First-principles data

formula	symmetry	system	functional	remark	result
anatase (TiO<sub>2</sub>)	-	Co replacing Ti, charge +1, spin 1, about Cs symmetry, nucleus: O with 1 Co at 1.80 Å and 2 Ti at 2.20 to 2.40 Å, 1.8 Å from the atom with the most spin	DD-PBE0 on HSE06 geometries	a lower, rearranged state exists	a<sub>iso</sub>(¹⁷O) -25.8 MHz; anisotropic ¹⁷O hyperfine coupling constant b (A∥ = a + 2b) -57.6 MHz; C<sub>Q</sub>(¹⁷O) -10.4 MHz; ∫(ρ↑ − ρ↓) dV over the atom's Voronoi cell 0.864 electrons
Ti<sub>3</sub>SiC<sub>2</sub>	#194	H in an interstitial position, H at its preferred site, with 2 Ti and 3 Si in its coordination shell	r²SCAN	rough, from a coarse k-mesh	defect relaxation volume 1.4 Å^3
F-covered 4H-SiC(11-20) (bare starting surface, 18.6 F nm⁻²)	-	reaction F(g) → F(surface), 1.07 nm² surface cell	HSE06//r2SCAN+rVV10	r2SCAN+rVV10 missed its lab check on metals; a rebuilt layer, which a real surface needn't reach	coverage-averaged reaction energy, 0 → this coverage -4.86 eV
interstitial H near the Ge(111)/GeO<sub>2</sub> interface	-	depth of 5.8 Å in amorphous GeO<sub>2</sub> from interface 1, 1 O neighbor(s) in charge state +1, 1 O neighbor(s) in charge state -1	HSE06	one site in one model; a metastable level; includes a wider rearrangement of the stack; the H stays a proton, with its electrons on the stack's own atoms; this method missed its lab check	0/-1 trap level above the germanium valence band edge 0.38 eV; depth of the (0/-1) transition level below the Ge conduction band edge 0.29 eV; defect level (0/-1) above E<sub>V</sub> of a-GeO<sub>2</sub> 3.84 eV; trap level (0/-1) below E<sub>C</sub> of a-GeO<sub>2</sub> 1.34 eV